Computed values

Compound  Space group  Case  Theory  Remark  Result
TaNb2Co3  P4/mmm  W substituting for Nb, 1 in 8  r2SCAN+rVV10  -  density of states within about 0.4 eV of the Fermi level 0.500 states/eV per atom; spin polarisation near the Fermi level 38.26 %; net spin moment of the cell 22.55 μB; largest spin moment on one atom 1.728 μB
WNbSSe$_3$  #156  Bi$_{Se}$ (site 2 of 3), 16.7% Bi substitution  MS2  doubtful  density of states within about 0.4 eV of the Fermi level 0.514 states/eV per atom
ordered Ge$_{0.125}$Si$_{0.875}$  #146  Ge$_{Si}$ (q = 0) (site 2 of 3), 32-atom simulation cell  DFT (PBEsol)  -  density of states within about 0.4 eV of the Fermi level 0.138 states/eV per atom
CuAuSb  #25  Sb$_{i}$ (q = 0), 24-atom simulation cell  DFT (r2SCAN)  -  density of states within about 0.4 eV of the Fermi level 0.331 states/eV per atom
WTaN$_2$  #156  Mo$_{W}$, 25% Mo substitution  rSCAN  -  density of states within about 0.4 eV of the Fermi level 0.579 states/eV per atom
AuMg$_3$  #194  Cd$_{Mg}$ (11-fold site), -0.8% biaxial strain in the (0001) plane, 1/24 doping  DFT (PBE)  -  density of states within about 0.4 eV of the Fermi level 0.299 states/eV per atom
CuSrSb  #194  -  DFT (r2SCAN)  doubtful: the average over energy may be far from the value at the Fermi level itself, and can even change the other way  density of states within about 0.4 eV of the Fermi level 0.186 states/eV per atom
BiY$_2$O$_2$  #139  V$_{Y}$ (q = 0), 25-atom simulation cell  DFT (r2SCAN)  -  density of states within about 0.4 eV of the Fermi level 0.225 states/eV per atom
CoTiSi  #157  V$_{Co}$ (q = 0), 27-atom simulation cell  DFT (PBE)  -  density of states within about 0.4 eV of the Fermi level 0.740 states/eV per atom
TaMoC2  P-6m2  -  optB88-vdW  -  density of states within about 0.4 eV of the Fermi level 0.525 states/eV per atom
CoFe$_3$B$_4$  #6  P$_{B}$ (site 3 of 4), 25% P substitution  PW91  -  density of states within about 0.4 eV of the Fermi level 0.717 states/eV per atom; spin polarisation near the Fermi level -31.40 %; net spin moment of the cell 1.171 μB; largest spin moment on one atom 0.748 μB
TaHfTe$_4$  #10  I$_{Te}$ (next to 1 Hf and 2 Ta), 25% I substitution  r2SCAN+SOC  -  density of states within about 0.4 eV of the Fermi level 0.596 states/eV per atom
FeRuZnGe  I4/mmm  -  DFT-LDA  -  density of states within about 0.4 eV of the Fermi level 0.901 states/eV per atom; spin polarisation near the Fermi level -58.27 %; largest spin moment on one atom 1.615 μB
ordered PdGe$_{0.5}$Si$_{0.5}$  #31  -  DFT-LDA  -  density of states within about 0.4 eV of the Fermi level 0.280 states/eV per atom
Ni$_2$CoSi$_6$  #164  -  DFT (PBE)  doubtful  density of states within about 0.4 eV of the Fermi level 0.229 states/eV per atom
CdNiTi  #189  Au$_{Ni}$ (next to 3 Cd, 2 Ni and 6 Ti), 11.1% Au substitution  DFT (PBEsol)  -  density of states within about 0.4 eV of the Fermi level 0.898 states/eV per atom
GeSi3C3Sn  P3m1  neutral Si vacancy (next to 4 C), 32-atom cell  DFT (r2SCAN)  -  density of states within about 0.4 eV of the Fermi level 0.157 states/eV per atom
W2MoSi6  C2/m  neutral Si vacancy (next to 5 Si and 5 W), 27-atom cell  r2SCAN+SOC  -  density of states within about 0.4 eV of the Fermi level 0.327 states/eV per atom
WMo3Te8  Pm  Sb substituting for Te (site 1 of 8), 1 in 16  rev-vdW-DF2  -  density of states within about 0.4 eV of the Fermi level 0.356 states/eV per atom
NbHfC$_2$  #123  -  DFT (r2SCAN)  -  density of states within about 0.4 eV of the Fermi level 0.260 states/eV per atom
ordered Hf$_{0.75}$Zr$_{0.25}$N  #123  Zr$_{Hf}$ (q = 0) (site 2 of 2), 32-atom simulation cell  LAK  -  density of states within about 0.4 eV of the Fermi level 0.306 states/eV per atom
Nb$_2$Si$_3$C$_5$  #44  -  rVV10  -  density of states within about 0.4 eV of the Fermi level 0.497 states/eV per atom
Si$_4$CGe$_3$  #160  C$_{Si}$ (q = 0) (site 2 of 4), 32-atom simulation cell  DFT (PBEsol)  -  density of states within about 0.4 eV of the Fermi level 0.115 states/eV per atom
CuZrSi$_2$  #129  Ga$_{Si}$ (8-fold site), 1 of 16 replaced  DFT (r2SCAN)  -  density of states within about 0.4 eV of the Fermi level 0.394 states/eV per atom